DFT results

When CoCp(CO)2 adsorbed on a free monolayer of WSe2 (coverage 0.66 per nm², intact) is calculated with r²SCAN+rVV10, the shortest nonbonded Co···Se distance between adsorbate Co and surface Se is 4.02 Å.